DFT results

Q: What does r2SCAN+rVV10 give for tetragonal Cl1 Co1 K1 Te1 (P4/nmm)?
A: The enthalpy of formation is -1.03 eV per atom.

Task: estimate the r²SCAN result for tetragonal Cr1 K3 S4 (P-421c).
Answer: enthalpy of formation -1.12 eV per atom

Task: estimate the r²SCAN result for orthorhombic La1 O11 Sr2 Ta3 (Immm).
Answer: enthalpy of formation -3.37 eV per atom

Experimentally, Bi4 Pb1 Te7 (P-3m1) has a formation enthalpy of -253 kJ/mol, or -0.2185 eV/atom (298 K).
Task: estimate the r2SCAN+rVV10 result for trigonal Bi4 Pb1 Te7 (P-3m1).
Answer: enthalpy of formation -0.31 eV per atom

Task: estimate the r2SCAN+U result for tetragonal Cl2 Cr1 F2 Li1 (P-421m).
Answer: enthalpy of formation -2.27 eV per atom

Q: What does r2SCAN+U+rVV10 give for monoclinic Br6 Cr1 Fe1 Rb2 (P2/m)?
A: The enthalpy of formation is -1.34 eV per atom.

Q: What does r²SCAN give for orthorhombic I2 Nb4 O9 (Imm2)?
A: The enthalpy of formation is -2.50 eV per atom.

Task: estimate the r2SCAN+U result for tetragonal Ni2 O9 Sr6 (I4/m).
Answer: enthalpy of formation -2.42 eV per atom

Task: estimate the PBE result for tetragonal As1 Mn1 Pt1 (P4/nmm).
Answer: enthalpy of formation -0.11 eV per atom

Task: estimate the r2SCAN+U result for rhombohedral Co1 Mn1 O2 (R-3m).
Answer: enthalpy of formation -1.60 eV per atom

Task: estimate the r2SCAN+rVV10 result for triclinic GeH2As2O8·H2O (P1).
Answer: enthalpy of formation -1.32 eV per atom

Task: estimate the r2SCAN+rVV10 result for orthorhombic Bi2 Cs2 Na1 Y1 (Ibam).
Answer: enthalpy of formation -0.78 eV per atom

Task: estimate the r2SCAN+U result for tetragonal Mo2 Ni1 O6 (P42/mnm).
Answer: enthalpy of formation -1.82 eV per atom

In experiments on Cl1 O2 U1 (phase not stated), the formation enthalpy is -1171.1 kJ/mol (298.15 K).
Task: estimate the r²SCAN result for orthorhombic Cl1 O2 U1 (Cmcm).
Answer: enthalpy of formation -3.09 eV per atom

Task: estimate the r2SCAN+rVV10 result for Os3C5O5Br7 (P1).
Answer: enthalpy of formation -0.62 eV per atom

Task: estimate the r²SCAN result for tetragonal Ba1 F1 Pt1 Sb1 (P4/nmm).
Answer: enthalpy of formation -2.06 eV per atom